Simulation summary

Ag2H2F5 (space group No. 71), (100) facet, 3.5 Å film
functional: PET-OMAD-S (machine-learned potential)
surface energy: 0.3 J/m²

LiZrPtGa (space group F-43m), (110) surface, 11.1 Å film
functional: WC
remark: doubtful: it includes the strain energy of another functional's geometry
surface energy: 1.8 J/m²

Nb2Mo3 (space group No. 166), (11-20) facet, 9.0 Å film
functional: rMS-RPBEl
remark: doubtful: it includes the strain energy of another functional's geometry
surface energy: 2.7 J/m²

silver aluminum diselenide (space group No. 84), Si-for-Al substitution, 1 in 8
functional: HLE16
net spin moment of the cell: 0.992 μB
largest spin moment on one atom: 0.227 μB

FeCo3Pd2 (space group No. 164), (10-10) facet, 4.5 Å film
functional: HSEsol
theoretical band gap: 0.0 eV

cesium magnesium tribromide (space group No. 194), (10-10) facet, 19.6 Å film
functional: HISS
remark: doubtful: it includes the strain energy of another functional's geometry
surface energy: 0.1 J/m²

YCuSb2 (space group P4/nmm), (100) surface, 10.6 Å film
functional: DFT-HSE06
density of states within about 0.2 eV of the Fermi level: 0.253 states/eV per atom

HfTi7N4 (space group Imm2), neutral N vacancy (site 2 of 3), 36-atom cell
functional: DFT-PBEsol
density of states within about 0.4 eV of the Fermi level: 0.578 states/eV per atom

Ti3Ge (space group No. 223), neutral Ge vacancy, 32-atom cell
functional: HISS
density of states within about 0.4 eV of the Fermi level: 1.004 states/eV per atom

MnCoGa2 (space group No. 123), neutral Co vacancy, 32-atom cell
functional: DFT-PBEsol
density of states within about 0.4 eV of the Fermi level: 0.562 states/eV per atom
spin polarisation near the Fermi level: -15.79 %
net spin moment of the cell: 18.41 μB
largest spin moment on one atom: 2.451 μB

TaCu (space group No. 129)
functional: DFT-r2SCAN
volume: 15 Å³ per atom

ScVO3 (space group No. 148)
functional: CHGNet 0.3.0 (machine-learned potential)
volume: 11 Å³ per atom